Within r2SCAN, Cu as a dilute alloying solute in TiTaWC3 (Cmcm) is found to have a solution enthalpy ΔH_sol of copper of 3.16 eV, a copper solution energy E_sol at saturation of 3.16 eV, a lattice volume change per dissolved copper atom of 0.2 Å^3 and a ΔH_sol(saturation) − ΔH_sol(elemental reference) of 0.00 eV.